DFT results

Calculations on Pt$_{3}$Sc$_{2}$Si$_{2}$ (Pbam) (structure optimized with r2SCAN, axes chosen so that b > a > c) with r2SCAN yield a product ρλ of resistivity and mean free path (constant mean free path, along a) of 112 ×10⁻¹⁶ Ω m², a product ρλ of resistivity and mean free path (constant mean free path, along b) of 47.2 ×10⁻¹⁶ Ω m², a product ρλ of resistivity and mean free path (constant mean free path, along c) of 34.0 ×10⁻¹⁶ Ω m² and a product ρλ of resistivity and mean free path (constant mean free path, from the conductivity's mean over directions) of 50.4 ×10⁻¹⁶ Ω m².

With PBEsol, we obtain for AgCuO2 (C2/m) (r2SCAN structure, axes b < c < a) (remark: it has a gap, or nearly one, in some functional, so may be no metal; the lattice has imaginary phonons at 295 K in one or more functionals) a product ρλ of resistivity and mean free path (constant mean free path, from the conductivity's mean over directions) of 42.7 ×10⁻¹⁶ Ω m².